| crystal | system | functional | remark | min E_seg vs. substitutional solute in bulk TiSi₂ (E_seg < 0: segregation favored) [eV] |
|---|---|---|---|---|
| P_Si at the (113) twin boundary in C54 TiSi₂ | one solute per 0.72 nm² of boundary, lattice parameters ordered a < b < c | RPBE | not checked against measurements | -0.19 |